| crystal | space group | case | functional | remark | result |
|---|---|---|---|---|---|
| MgLaSn2 | I-42m, #121 | Zn substitutional on Mg (Zn_Mg), on 1 of 8 sublattice sites | GGA-PBEsol | - | energy of substitution 0.57 eV |
| Ca5Ag2Al | Fmmm, #69 | - | HSEsol | - | electronic density of states near the Fermi level (within about 0.4 eV) 0.529 states/eV per atom |
| Ni2GaSi | P4/mmm | (110) surface, 7.9 Å film | GGA-PBEsol | - | work function φ 4.86 eV |
| Pb4SnSeTe4 | I4mm, #107 | neutral vacancy on the Pb sublattice (V_Pb) (site 4 of 4), cell size N_atoms = 30 | HSE | - | calculated max. energy gap near EF 0.817 eV; calculated energy separation between the highest filled and lowest empty states 0.000 eV |
| TaPdCu4 | F-43m | neutral Cu vacancy, 24-atom cell, from the pure elements | MACE-MPA-0 (machine-learned potential) | - | formation energy 0.86 eV |
| SrRhZnIn | R3m, #160 | Ir substitutional on Rh (Ir_Rh), on 1 of 8 sublattice sites | SevenNet-0 (machine-learned potential) | - | energy of substitution 0.34 eV |
| Sr2InReO6 | P21/c | (010) surface, 11.5 Å film | HSE | - | IP 4.93 eV |
| SrPb2F6 (001) surface | Immm, #71 | 6.2 Å thick | HLE16 | - | IP 7.76 eV |
| MgPdGa | P-6m2 | - | r²SCAN | - | unit cell dimension a 4.360 Å; c 2.982 Å |
| Ti2PtNi2 (100) surface | P4/mbm, #127 | 10.1 Å thick | HSE | - | work function φ 3.94 eV |
| Y3Ir2Pd | C2/m | Cd substituting for Pd, 1 in 4 | optB88-vdW | doubtful: it includes the strain energy of another functional's geometry | energy of substitution 1.35 eV |
| V8O | P42/mnm | - | GAM | - | formation enthalpy -0.37 eV per atom |
| ordered In0.8Ga0.2P0.6As0.4 (100) surface | Imm2, #44 | 6.2 Å thick | r²SCAN | - | surface energy per unit area 0.70 J m⁻² |
| monoclinic Pt3Si | - | In substitutional on Si (In_Si), on 1 of 8 sublattice sites | HSE | - | energy of substitution 1.29 eV |
| BaPd6Sb4 | P-6m2, #187 | Bi substitutional on Sb (Bi_Sb) (9-fold site), on 1 of 12 sublattice sites | r²SCAN | - | electronic density of states near the Fermi level (within about 0.4 eV) 0.467 states/eV per atom |
| platinum monoboride (PtB) | P-3m1, #164 | (11-20)-oriented surface, 7.7 Å thick | GGA-PBEsol | - | surface energy per unit area 2.10 J m⁻² |
| C15 LuRh2 | - | neutral interstitial N (N_i), 24-atom supercell, Lu-rich conditions | optB88-vdW | doubtful: it includes the strain energy of another functional's geometry | formation energy 0.95 eV |
| HfGeN2O (010) surface | Cc, #9 | 6.2 Å thick | r²SCAN | - | average nearest-neighbor distance ⟨dNN⟩ 1.830 Å; film thickness measured between the outermost atomic centers 6.144 Å; shortest interatomic distance d_min 1.721 Å |
| scheelite-type scandium orthovanadate (001) surface | I41/a, #88 | 13.2 Å thick | LDA | doubtful: it includes the strain energy of another functional's geometry | surface energy per unit area 0.91 J m⁻² |
| Co3PtNi2 | I41/amd, #141 | - | PET-OMat-S (machine-learned potential) | - | formation enthalpy -0.03 eV per atom |
| CePtSi (100) surface | I41md, #109 | 10.2 Å thick | r²SCAN | - | average nearest-neighbor distance ⟨dNN⟩ 2.597 Å; film thickness measured between the outermost atomic centers 8.354 Å; shortest interatomic distance d_min 2.359 Å |
| LiYbCu2P2 | P-3m1 | (10-10) surface, 6.8 Å film | r²SCAN | - | average nearest-neighbor distance ⟨dNN⟩ 2.347 Å; film thickness measured between the outermost atomic centers 5.531 Å; shortest interatomic distance d_min 2.192 Å |
| ordered Cd0.5Hg0.5S0.25Te0.75 | Pmm2, #25 | neutral interstitial H (H_i), 32 atoms per supercell, pure elements as reference | SOGGA | doubtful: it includes the strain energy of another functional's geometry | formation energy 0.53 eV |
| Hg2ZnSe3 (11-20) surface | P3m1, #156 | 10.5 Å thick | HSE | - | calculated direct gap Eg,dir 1.426 eV |